Simulation summary

compound, system, functional, remark, result
the reaction CHCHCHC* → CCHCHC* + H* on Co(0001), -, rev-vdW-DF2, not checked against measurements, ΔE_r (each adsorbed species calculated separately) -0.09 eV
"atomic Cl adsorbed on hydroxylated rutile SnO2(110), with 4.7 terminal OH and 4.7 bridging OH per nm²", coverage 0.78 per nm², r²SCAN+rVV10, -, "adsorbate charge state from Bader charge analysis (net charge, electron gain negative) -0.30 e; vacuum level shift upon adsorption 0.35 eV; size of the Hirshfeld-partitioned spin moment on the adsorbed species 0.58 μB"
gaseous ZnH(NMe2), name: (dimethylamido)hydridozinc, ωB97M-V//ωB97X-D3(BJ), -, proportion of N 2p character in the vertically ionised molecular orbital 76 %; proportion of H 1s character in the vertically ionised molecular orbital 18 %; rms radius of the orbital vacated by ionization without geometry relaxation 1.5 Å
[CuF(H₂O)₅]⁺(aq) + F⁻(aq) ⇌ [CuF₂(H₂O)₄](aq) + H₂O, -, PBE0-D3(BJ)/SMD//B3LYP-D4 with no outer waters, the same calculation in ωB97M-V/SMD missed its lab check; the method's mean absolute error on like measurements is 8.8 log units, decadic logarithm of the complexation constant at 25 °C 13.0